formula; space group; functional; remark; energy of mixing from Ti4AlC2O and Ti4AlN2O in the P-6m2 structure [meV/atom]
Al2Ti8CN3O2; Cm; r2SCAN+rVV10; doubtful: it includes the strain energy of another functional's geometry; -13.30